WC run on Ca6S5(010) in C2/m, no. 12, 17.9 Å film finished: CBM depth below vacuum = 2.65 eV
vdW-DF-C09 run on InS, sheet finished: CBM depth below vacuum = 4.53 eV